DFT results

## HfZrIBr3Cl2 (P1)
r2SCAN+D3(BJ) results
remark: doubtful: the cells may differ in a second way, such as a distortion that only some of them made, so their differences needn't come from the stated change
energy relative to the composition-weighted average of HfZrI$_{4}$Cl$_{2}$ and HfZrBr$_{4}$Cl$_{2}$ in their C2 forms: -3.697 meV atom⁻¹